{"formula": "FrKAt2", "sg": "R-3m, no. 166", "xc": "r2SCAN + spin-orbit coupling", "valence spin splitting [meV]": 0.00, "valence spin splitting coefficient α [eV Å]": 0.00, "conduction spin splitting [meV]": 0.00, "conduction spin splitting coefficient α [eV Å]": 0.00}
{"formula": "Co21B6Sb2", "sg": "Fm-3m, no. 225", "xc": "DFT-r2SCAN", "mean Bader basin volume (Co) [Å³]": 10.1, "mean Bader basin volume (B) [Å³]": 7.5, "mean Bader basin volume (Sb) [Å³]": 16.0}
{"formula": "Ir2InB2", "sg": "Fddd, no. 70", "xc": "DFT-r2SCAN", "wavelength (dip in reflectance) [nm]": 510, "reflectance (dip in reflectance) [%]": 38}
{"formula": "LiLa2TaO6", "sg": "P21/c", "xc": "DFT-r2SCAN", "electrons per atom (filled shells, O 2p)": 4.9, "band centre from the valence band top (filled shells, O 2p) [eV]": -1.63}
{"formula": "C10H14N8O4S2", "sg": "P21/c, no. 14", "xc": "r2SCAN+rVV10 shifted to the HSE06 gap", "refractive index at 589 nm (at 40° from a)": 1.73, "refractive index at 589 nm (along b)": 1.75, "refractive index at 589 nm (at 43° from c)": 1.79}
{"formula": "La3BeScS7", "sg": "P63, no. 173", "xc": "DFT-r2SCAN", "quadrupole coupling size (Be) [MHz]": 0.066, "highest NQR line (Be) [MHz]": 0.033, "field gradient Vzz (Sc) [×10²¹ V/m²]": -1.10, "field gradient's asymmetry (Sc)": 0.00, "quadrupole coupling size (Sc) [MHz]": 5.85, "highest NQR line (Sc) [MHz]": 1.25}
{"formula": "Mg2ZnAs2", "sg": "P3m1", "xc": "DFT-r2SCAN", "shear modulus [GPa]": 30.2, "Young's modulus [GPa]": 78.0, "Poisson ratio": 0.29, "density [g/cm³]": 4.38, "hydrostatic bulk modulus [GPa]": 62.6, "universal anisotropy index": 0.95}
{"formula": "SrLa2Co", "sg": "R-3m", "xc": "DFT-r2SCAN", "electrons per atom (filled shells, La 5d)": 2.3, "band centre from the Fermi level (filled shells, La 5d) [eV]": -1.57, "electrons per atom (filled shells, La 4f)": 0.2, "band centre from the Fermi level (filled shells, La 4f) [eV]": -1.37, "electrons per atom (filled shells, Co 3d)": 8.0, "band centre from the Fermi level (filled shells, Co 3d) [eV]": -1.55}
{"formula": "GdCrO3", "sg": "Pnma", "xc": "r2SCAN+U", "electron density of states mass [m_e]": 4.9, "effective density of conduction states at 300 K [per cm³]": 2.7e+20, "distance to the next conduction band of its spin [eV]": 0.00, "hole mass [m_e]": 4.0, "hole density of states mass [m_e]": 7.4, "effective density of valence states at 300 K [per cm³]": 5e+20}
{"formula": "Rb4IrF10", "sg": "I4/m", "case": "193Ir Mössbauer spectrum", "xc": "DFT-r2SCAN", "isomer shift against Ir metal (Ir) [mm/s]": -0.68}
{"formula": "Ni3Ge", "sg": "P63/mmc, no. 194", "xc": "DFT-r2SCAN", "nearest neighbours (Ni–Ni) [Å]": 2.48, "nearest neighbours (Ni–Ge) [Å]": 2.49}
{"formula": "LaCoSn2Bi", "sg": "P4/mmm, no. 123", "xc": "r2SCAN+rVV10", "colour CIELAB (L*)": 82, "colour CIELAB (a*)": -2, "colour CIELAB (b*)": 2, "colour CIELAB (C*)": 3}
{"formula": "Ca4InGeN2", "sg": "Amm2, no. 38", "xc": "DFT-r2SCAN", "states at the Fermi level per eV per atom of its element (Ca 3d)": 0.086, "states at the Fermi level per eV per atom of its element (In 5s)": 0.065, "states at the Fermi level per eV per atom of its element (In 5p)": 0.34, "states at the Fermi level per eV per atom of its element (Ge 4s)": 0.028, "states at the Fermi level per eV per atom of its element (Ge 4p)": 0.60, "states at the Fermi level per eV per atom of its element (N 2p)": 0.13}
{"formula": "SrNi4In6", "sg": "I-42m, no. 121", "xc": "DFT-r2SCAN", "absorption of a small sphere in water (400 to 700 nm) [μm²/μm³]": 11, "absorption of a small sphere in water (700 to 1350 nm) [μm²/μm³]": 3.5}
{"formula": "Pd8Sb2Se", "sg": "C2/m, no. 12", "xc": "DFT-HSE06", "calculated band gap [eV]": 0.00}
{"formula": "HgCd4Cl8", "sg": "C2/m, no. 12", "xc": "r2SCAN+rVV10", "electron density of states mass [m_e]": 0.99, "effective density of conduction states at 300 K [per cm³]": 2.5e+19, "distance to the next conduction band [eV]": 0.93, "hole mass [m_e]": 1.8, "hole density of states mass [m_e]": 5.8, "effective density of valence states at 300 K [per cm³]": 3.5e+20}
{"formula": "LiScTeSe", "sg": "P3m1, no. 156", "xc": "r2SCAN+rVV10 shifted to the HSE06 gap", "refractive index at 589 nm (across c)": 3.17, "refractive index at 589 nm (along c)": 2.60}
{"formula": "KZnPuCl6", "sg": "P-31c, no. 163", "xc": "DFT-HSE06", "calculated least direct gap [eV]": 3.66}
{"formula": "CaScAg2", "sg": "P4/mmm, no. 123", "xc": "DFT-r2SCAN", "electrons per atom (filled shells, Sc 3d)": 1.9, "band centre from the Fermi level (filled shells, Sc 3d) [eV]": -1.68, "electrons per atom (filled shells, Ag 4d)": 9.8, "band centre from the Fermi level (filled shells, Ag 4d) [eV]": -5.21}
{"formula": "Eu4CmS5", "sg": "I4/mmm, no. 139", "xc": "DFT-r2SCAN", "nearest neighbours (Cm–S) [Å]": 2.83, "nearest neighbours (Eu–S) [Å]": 2.89}
{"formula": "Rb6Hg3F14", "sg": "P3, no. 143", "xc": "DFT-r2SCAN", "other spins edge below the valence band top [eV]": 0.01, "other spins edge above the conduction band bottom [eV]": 3.08}
{"formula": "ReBr4", "sg": "C2/m, no. 12", "xc": "r2SCAN+rVV10", "net magnetic moment [μB per atom]": 0.00}
{"formula": "Ni4PtAl5", "sg": "P4/mmm, no. 123", "xc": "DFT-r2SCAN", "bulk modulus [GPa]": 182}
{"formula": "BaTl2", "sg": "P63/mmc, no. 194", "xc": "DFT-r2SCAN", "states at the Fermi level [per eV per atom]": 0.12}